Simulation summary

Y6SiTe3Se2 in C2/m
functional: HSE06
mean density of states in a window of roughly ±0.4 eV centred on EF: 0.338 states/eV per atom